Calculated properties

According to rev-vdW-DF2//r2SCAN+rVV10, the reaction Zr(OCH3)* + F* + CH3OH(g) → Zr(OCH3)2* + HF(g) at a top Zr atom (originally bonded to already come out onto the surface, 6.4 Å from its site, and has 6 F) on fluorinated monoclinic ZrO2(-111), with 18.0 F per nm² (in a rebuilt form of the surface, 1.33 nm² cell) (remark: not checked against measurements; includes a rearrangement of the surface; the surface has many rebuilt forms, and lower ones may exist; the surface is metastable, as it has a lower form) has a ΔE_uptake of the ligand of -0.03 eV.
According to r2SCAN+rVV10, the etch step (*N)2(*NH)Si(NH2) + H2O(g) → (*N)2(*NH)Si(OH) + NH3(g) (H2O replacing NH2) on β-Si₃N₄ (0001) slab with 6.0 surface NH₂ and 6.0 surface NH per square nanometer (surface unit cell of 1.50 nm²) has a zero-point vibrational energy correction to the barrier from the adsorbed state of 0.02 eV, a ZPE correction to the transition-state energy (vs. separated reactants) of 0.11 eV, a zero-point correction to the adsorption energy before reaction of 0.09 eV and a zero-point energy correction to the reaction energy, from separated reactants to separated products of 0.03 eV.
According to r2SCAN+rVV10, Pca2₁ ZrO₂ with 6.25% Er on cation sites, compensated by vacancies on 1.56% of O sites ((001) growth plane, -2% biaxial strain, disorder represented by a single quasi-random Zr₃₀Er₂O₆₃ supercell) has a ρ of 6.353 g/cm³ and an effective IR-active phonon frequency of 313 cm⁻¹.
At the harmonic transition-state theory on RPBE//rev-vdW-DF2 level, the dissociation of adsorbed Al(N(CH₃)₂)2Cl into adsorbed Al(N(CH₃)₂)Cl and N(CH₃)₂ on Al/Ir-terminated IrAl(110) shows a log10 of the forward rate coefficient in s⁻¹ at 200 °C of 5.5, a log10 of the forward rate coefficient in s⁻¹ at 300 °C of 6.9, a log10 of the forward rate coefficient in s⁻¹ at 400 °C of 7.9, a log10 k_b (s⁻¹ per site, unit coverages) at 300 °C of 6.8 and a base-10 logarithm of the reactive sticking coefficient at 300 °C of -2.1.
At the optB88-vdW//rev-vdW-DF2 level, Ir₂Si (space group Pnma, no. 62) shows a formation energy from the elements of -0.39 eV per atom.
According to r²SCAN, the intrinsic stacking fault on (111) in SiC (space group F-43m) (under 2% tensile biaxial strain in the plane, repeated every 50 Å) (remark: not checked against measurements) has a theoretical band gap of the unfaulted crystal of 1.601 eV.
According to HSE06 ΔSCF, an O atom (bonded to 2 Si at 1.62 to 1.64 Å with an angle of 138°; 2.7 Å from the defect's centre; 0.5 Å into the Si from the interface) at interstitial H (charge +1; 2.5 Å into the Si from the interface) in a stack of Si(001) with an overlayer of SiO₂ (model 2) (remark: atoms' shifts narrowly missed their lab check; one small model of the interface) has a change in the same atom's O 1s binding energy on introducing the defect of 0.69 eV.
According to scalar-relativistic r2SCAN, a neutral As atom interacting with a neutral Br atom in vacuum (lowest-energy electronic state found) has an ε_HOMO(R = 0.6 Å) of -3.51 eV, an ε_HOMO(R = 0.7 Å) of -3.06 eV, an ε_HOMO(R = 0.8 Å) of -3.07 eV, an ε_HOMO(R = 0.9 Å) of -3.14 eV, an ε_HOMO(R = 1 Å) of -3.24 eV and an ε_HOMO(R = 1.1 Å) of -3.36 eV.
At the r²SCAN level, Cu3Au-type PtCu₃ (remark: not checked against measurements) shows a ρ₀λ product (constant mean free path approximation) of 8.81 ×10⁻¹⁶ Ω m².
At the r2SCAN+rVV10 level, the band of the skeletal bend at CH bonded to two C and Ru (mixed with the antisymmetric Ru-C stretch of CH bonded to two C and Ru; 2 modes per cell) at the reacting site after the step Si-H* + RuCp2 → Si-Ru(C5H5)* + CpH on Si(100)-(2×1)-H phase with all dimers doubly occupied as H–Si–Si–H (1.2 nm² supercell) (remark: the product may have lower forms) shows a harmonic vibrational frequency of the band's lowest mode of 585 cm⁻¹ and a highest harmonic normal-mode frequency within the band of 590 cm⁻¹.
According to r²SCAN, a Zn atom (bonded to 3 O; 3.14 Å from the defect) at an O vacancy (charge +2; the missing O was bonded to 2 Ga and 1 Zn; nearest metals Zn at 2.8 Å, Ga at 3.0 Å, Ga at 3.1 Å, Ga at 3.1 Å and Zn at 3.1 Å) in low-density amorphous structure of InGaZnO₄ at 5.24 grams per cubic centimetre (remark: such values missed their lab check; a learned potential made the glass; includes a lasting rearrangement of the glass) has a zinc-67 quadrupolar coupling C_Q of 44.8 MHz and a quadrupolar asymmetry of 0.51.
According to harmonic transition-state theory on rev-vdW-DF2, the reaction IrCl3* + Si* → IrCl2* + SiCl* on Si-terminated IrSi(011) (axes b < a < c) (remark: this method missed its lab check on barriers; a bond is so stretched that an adsorbate may be little more than its pieces; the surface itself rearranges; a lower path, on which other bonds change too, may exist; the path may not begin at the reactant's pose) has a common logarithm of the rate constant of the forward reaction in s⁻¹ per site, at 200 °C and unit coverages of 9.3, a common logarithm of the rate constant of the forward reaction in s⁻¹ per site, at 300 °C and unit coverages of 9.9 and a common logarithm of the rate constant of the forward reaction in s⁻¹ per site, at 400 °C and unit coverages of 10.4.
At the DD-RSH-CAM level, W on Al's site in zinc-blende AlAs (space group F-43m) shows a zero-phonon energy for hole capture at a centre of charge 0 of 1.39 eV, a Franck-Condon shift d_FC for capture of a hole by a center of charge 0 of 0.23 eV, a mean phonon energy of the q → q + 1 hole-capture transition with q = 0 of 34 meV, a lower-bound Huang-Rhys factor for capture of a hole by the defect with charge 0 of 6.6, a classical nonradiative hole-trapping barrier (defect charge 0 before capture) of 1.49 eV and a free-to-bound emission peak (radiative hole capture, initial q = 0) of 1.16 eV.
At the RPBE ΔSCF on r2SCAN+rVV10 geometries level, an Al atom (bonded to 2 C, and to 3 Cu of the surface) of intact adsorbed AlHMe2 on bare Cu(111) (coverage 1.14 per nm²) (remark: its lab check passed, but had no case like this; its calibration, in a metal, may not carry over) shows an Al 2p3/2 binding energy (referenced to the Fermi level, calibrated to one measured line) of 72.29 eV.
According to ωB97M-V//ωB97X-D3(BJ), gaseous SnS2 (name: tin disulfide) has a S 3p weight in the hole orbital created by vertical ionization of 98 % and a r.m.s. radius of the orbital that loses an electron on vertical ionisation of 2.4 Å.
According to RPBE//rev-vdW-DF2, the reaction CH2CC* → CHCC* + H* on Al-terminated RuAl(100) has an activation energy (E_a) relative to the adsorbed reactant state of 1.41 eV.